Calculated properties

Formula & Space group & Case & Method & Remark & Result \\
\hline
SnSi$_{5}$ & No. 156 & -1.5% biaxial strain parallel to (0001) & DFT (PBEsol) & - & volume 21.6 Å^3/atom \\
InGaAl3N5 & R3m & - & DFT (r2SCAN) & - & theoretical minimum direct band gap 1.496 eV \\
La$_{2}$SbTe & No. 160 & - & rSCAN & - & ΔE$_{f}$ -1.63 eV atom⁻¹ \\
YSc2InN4 & I4/mmm & - & hybrid DFT (HSE06) & - & theoretical bandgap energy 1.63 eV \\
Ga$_{2}$AlIn$_{2}$As$_{5}$ & No. 160 & - & DFT (r2SCAN) & - & ΔE$_{f}$ -0.44 eV atom⁻¹ \\
Mg$_{2}$Ga$_{3}$ & No. 166 & - & DFT (PBEsol) & - & electronic DOS in a window of about ±0.2 eV centered on the Fermi energy 0.334 states/eV per atom \\
ordered InSe$_{0.5}$S$_{0.5}$ & No. 31 & - & PET-MAD-S 1.6 (machine-learned potential) & - & volume 26.2 Å^3/atom \\
LaYSc$_{2}$Au$_{4}$Si$_{4}$ & No. 12 & - & DFT (r2SCAN) & - & D$_{calc}$ 8.415 g/cm^3; average nearest-neighbor distance 2.650 angstrom; cell parameter a 16.98 angstrom; lattice constant b 4.261 angstrom; length of lattice vector c 7.364 angstrom; conventional unit cell angle β 115.6 ° \\
NaIn$_{3}$P$_{2}$Te$_{2}$ & No. 115 & cell parameters taken from AgIn$_{3}$P$_{2}$Te$_{2}$ & hybrid DFT (HSE06) & - & theoretical minimum direct band gap 1.564 eV \\
LiC$_{2}$HO$_{2}$ & No. 2 & - & DFT (PBEsol) & - & min. optical phonon freq. at Γ (imag. as negative) 101.2 cm^-1; orientationally averaged electronic relative permittivity ε$_{r}$,∞ 2.786; zero-frequency electronic refractive index (directional average) 1.669 \\
calcium scandate (CaSc$_{2}$O$_{4}$) & No. 63 & - & DFT (PBEsol) & - & B$_{0}$ 159 GPa \\
Ba$_{2}$CuAu & No. 194 & - & DFT (PBEsol) & - & electronic DOS in a window of about ±0.2 eV centered on the Fermi energy 0.661 states/eV per atom \\
Pd7In & I4/mmm & +2% uniaxial strain along [100] & DFT (r2SCAN) & - & min. optical phonon freq. at Γ (imag. as negative) 90.57 cm^-1 \\
K$_{4}$ZnSb$_{2}$ & No. 166 & - & DFT (r2SCAN) & doubtful & hole conductivity effective mass (directional harmonic mean) 1.742 m_0 \\
MgCd$_{3}$SeTe$_{3}$ & No. 160 & - & DFT (LDA) & doubtful: it includes the strain energy of another functional's geometry & ΔE$_{f}$ -0.52 eV atom⁻¹ \\
Co2AlGa2 & P-3m1 & - & PET-OMat-S (machine-learned potential) & - & min. optical phonon freq. at Γ (imag. as negative) 146.9 cm^-1 \\